When a Ga dangling bond (backed by three N) near the interface of Si3N4 on GaN(1-100) (0.6 Å into the GaN from interface 1, Fermi level at the VBM of GaN, against H2 molecules) is calculated with HSE06 hybrid DFT (remark: one site in one model; not checked against measurements), the defect formation energy from the H-passivated site, charge state +1 is -2.32 eV, the defect formation energy from the H-passivated site, charge state 0 is 0.74 eV and the defect formation energy from the H-passivated site, charge state -1 is 4.33 eV.